| Crystal | Symmetry | Theory | Formation energy [eV/atom] |
|---|---|---|---|
| RbPbBr$_3$ (rubidium tribromoplumbate) | P4/mbm | r2SCAN+rVV10 | -1.42 |
| Ce2OsPt | Amm2 | DFT-r2SCAN | -0.64 |